Computed values

At the PET-MAD-S 1.6 (machine-learned potential) level, cubic perovskite PbZrO3 shows a lowest optical phonon frequency at Γ (imaginary shown as negative) of -145.1 cm⁻¹.
At the MACE-MPA-0 (machine-learned potential) level, ordered Sr0.5Ca0.5HfO3 (P4/mmm, tetragonal) (at 12 GPa) shows an atomic volume of 13.2 Å³/atom.